Computed values

1. FeNiO₂ [#12], biaxial ε_∥ = +2%, (100) plane: DFT (PBE) (remark: doubtful) density of states within about 0.4 eV of the Fermi energy 0.742 states/eV per atom
2. Pd₃Cu₃Al₂ [#166], under 4 GPa pressure: DFT (r2SCAN) atomic volume 13.1 Å3/atom
3. Fe₉NiPd₂ [#123]: MACE-MPA-0 (machine-learned potential) frequency of the lowest Γ-point optical mode (negative values denote imaginary frequencies) 108.2 1/cm
4. MgCu4O5 [I-4m2]: PET-OMat-S (machine-learned potential) VRH shear modulus G 20.58 GPa, VRH Young's modulus 58.64 GPa, elastic stiffness c11 188.1 GPa, elastic stiffness c12 91.00 GPa, elastic stiffness c13 125.6 GPa, elastic stiffness c33 128.1 GPa
5. Bi₃TiAl₂O₉ [#123]: SevenNet-l3i5 (machine-learned potential) frequency of the lowest Γ-point optical mode (negative values denote imaginary frequencies) -124.2 1/cm
6. Mg₂PCl [#160], biaxial ε_∥ = +1.2%, (0001) plane: DFT (LDA) (remark: doubtful: the gap is so narrow that the bands may be crossed or inverted) computed bandgap 0.08 eV
7. KSbN₂O₈ [#148]: r²SCAN+rVV10 computed smallest direct gap 2.690 eV
8. SnSb₂S₂Te₂ [#119]: DFT (PBE) lattice parameter a 6.023 Å, c-axis lattice parameter 11.11 Å, mass per unit volume 5.617 g cm⁻³, average nearest-neighbor distance ⟨d_NN⟩ 2.869 Å
9. Sr₂HfTiO₆ [#38], biaxial ε_∥ = -1.6%, (010) plane: DFT (PBEsol) lattice parameter a 7.793 Å, b-axis length 5.758 Å, c-axis lattice parameter 5.646 Å, mass per unit volume 6.523 g cm⁻³, average nearest-neighbor distance ⟨d_NN⟩ 2.060 Å, minimum first-shell distance around Sr 2.617 Å
10. Cd₂Zn₃S₄Se [#160], under 0.5 GPa pressure: DFT (r2SCAN) effective mass of electrons 0.17 mₑ
11. Li₄TiO₄ [#63], applied [001]–[010] shear of +6.75%: DFT (PBEsol) strain energy per atom 6.613 meV atom⁻¹, τ 3.176 GPa
12. Cr3Fe3Sn2 [P-6m2], +2% uniaxial strain along [0001], other dimensions held: DFT (PBE) computed bandgap 0.00 eV
13. B2 TiRu [#221], +1.6% biaxial strain in (110), no Poisson relaxation: SevenNet-l3i5 (machine-learned potential) strain energy per atom 11.83 meV atom⁻¹, ⟨σ_∥⟩ (tension positive) 7.785 GPa
14. Co2AgCu [P-6m2]: SCAN net magnetization 0.91 μB/atom
15. FeSe, 2D sheet, uniaxial strain ε_xx = -2%, x ∥ shortest lattice vector: DFT (PBE) (remark: doubtful) density of states within about 0.2 eV of the Fermi energy 0.734 states/eV per atom, strain energy per atom 2.205 meV atom⁻¹, uniaxial stress (tension positive) -1.035 N/m
16. Co4NiSi10 [R-3m]: DFT (LDA) (remark: doubtful: it includes the strain energy of another functional's geometry) ΔH_f -0.49 eV per atom
17. D022 VNi₃, +1% uniaxial deformation along [001], cell otherwise fixed: PET-OMat-S (machine-learned potential) strain energy per atom 1.013 meV atom⁻¹, uniaxial normal stress (compression negative) 2.830 GPa
18. ordered W₀.₅Mo₀.₅Al₅ [#149], under uniaxial strain of -1% in the [1-100] direction: DFT (LDA) density of states within about 0.4 eV of the Fermi energy 0.194 states/eV per atom
19. ZrGe₃O₈ [#21], biaxial ε_∥ = +0.5%, (001) plane: DFT (PBE) strain energy per atom 0.317 meV atom⁻¹, ⟨σ_∥⟩ (tension positive) 1.091 GPa
20. BaSrFeBiO₆ [#216], biaxial ε_∥ = +3.6%, (001) plane: RPBE (remark: not the ground state) net magnetization 0.30 μB/atom
21. ordered Hf₀.₅Ti₀.₅Se₂, 2D sheet: PW91 (remark: doubtful) vacuum work function 5.35 eV
22. layered perovskite Sr₂MoO₄ [#139], under 2 GPa pressure: DFT (LDA) density of states within about 0.2 eV of the Fermi energy 0.344 states/eV per atom
23. ordered W₀.₅Mo₀.₅Te₂ [#187], biaxial ε_∥ = +3%, (0001) plane: rev-vdW-DF2 computed smallest direct gap 0.712 eV
24. Na₄AsBr [#139], biaxial ε_∥ = -3%, (001) plane: vdW-DF-C09 atomic volume 26.6 Å3/atom
25. KLaSn₂O₆ [#123], under uniaxial strain of -2% in the [001] direction: PBE+D3(BJ) effective mass of electrons 0.22 mₑ
26. HfCo₂NiSi₄ [#6]: SevenNet-0 (machine-learned potential) VRH shear modulus G 41.18 GPa, VRH Young's modulus 113.3 GPa, ν_VRH 0.376, longitudinal acoustic velocity (polycrystalline average) 5.316 km/s, S-wave velocity of the polycrystalline material 2.373 km/s, θ_D^el 336.7 K
27. In₄AlN₃P₂ [#160]: DFT (PBE) density of states within about 0.2 eV of the Fermi energy 0.074 states/eV per atom
28. Hf3TiN4 [Pm-3m], +1% biaxial strain in the (111) plane: DFT (r2SCAN) density of states within about 0.2 eV of the Fermi energy 0.368 states/eV per atom, strain energy per atom 3.109 meV atom⁻¹, ⟨σ_∥⟩ (tension positive) 4.835 GPa
29. PbNbO3 [Pm-3m]: DFT (PBEsol) density of states within about 0.2 eV of the Fermi energy 0.379 states/eV per atom
30. GeSb₂Se₄, 2D sheet: DFT (LDA) (remark: doubtful) vacuum work function 5.83 eV
31. ordered Cd₀.₅Zn₀.₅Cl₂ [#12]: r²SCAN+D3(BJ) incompressibility 25 GPa
32. LiHfZr₂ [#25], under 4.5 GPa pressure: DFT (PBEsol) computed bandgap 0.00 eV